Computed values

Formula  System  Theory  Remark  Segregation energy of beryllium relative to the middle of the film, negative if favourable [eV per Be]
a free-standing (-111) film of 6 cation layers cut from monoclinic (P21/c) ZrO2  bare, doped with 1 Be for Zr and 1 O vacancy per 44 Å² cell, dopants in the outermost cation layer  PBEsol on r2SCAN+rVV10 geometries  the same calculation in r2SCAN+rVV10 missed its lab check  -1.881